Q: What does ωB97M-V/C-PCM//B3LYP-D4 with no outer waters give for the aqueous equilibrium [MoO4]²⁻ + C6H6O ⇌ [MoO3(C6H5O)(OH)]²⁻ (ligand, in any protonation state: phenolate) (remark: not checked against measurements, and ωB97M-V/SMD's mean absolute error on binding constants is 9.3 log units)?
A: The log K value for the reaction at 25 °C is -5.7.

Task: estimate the PBE0-D3(BJ)/SMD//B3LYP-D4 with 12 explicit outer waters result for the aqueous equilibrium [TaO(OH)3(H2O)2] + C5H9NO4 ⇌ [Ta(C5H8NO4)(OH)4(H2O)] + H2O (ligand, in any protonation state: L-glutamate) (remark: not checked against measurements, and ωB97M-V/SMD's mean absolute error on binding constants is 2.5 log units).
Answer: log K value for the reaction at 25 °C 2.4